First-principles data

DFT-r2SCAN predicts that Ca2 In7 Mg12 (P-3) has a single-crystal elastic constant C15 of 1.4 GPa. DFT-r2SCAN predicts that Mg5 Na2 O16 P4 (P-1) has a single-crystal elastic constant C45 of 7.9 GPa, a single-crystal elastic constant C46 of -2.8 GPa and a single-crystal elastic constant C56 of 10.5 GPa.